DFT results

Formula; Space group; Case; Functional; Largest shift of a host atom [Å]
gamma-Sn3N4; -; neutral native N interstitial (N_i), calculated in a cell of 28 atoms; PBEsol; 0.678
diamond cubic Si; Fd-3m; neutral Li interstitial, 54-atom cell; PBEsol; 0.083
Zn3Mg2S5; No. 8; neutral native Zn interstitial (Zn_i), calculated in a cell of 30 atoms; PBEsol; 0.136
WTaSe3Te; No. 156; neutral interstitial H (H_i), calculated in a cell of 24 atoms; rVV10; 0.060
NiSi3P4; No. 121; neutral interstitial F (F_i), calculated in a cell of 32 atoms; r²SCAN; 1.279
GeSb2S4; No. 160; neutral interstitial O (O_i), calculated in a cell of 28 atoms; r2SCAN+rVV10; 1.172
In2Sc3N5; No. 12; neutral native N interstitial (N_i), calculated in a cell of 30 atoms; PBEsol; 0.632
MgGeN2; No. 156; neutral interstitial Li (Li_i), -2.25% biaxial strain in the (0001) plane of the ordered structure, 36-atom supercell; PBEsol; 0.202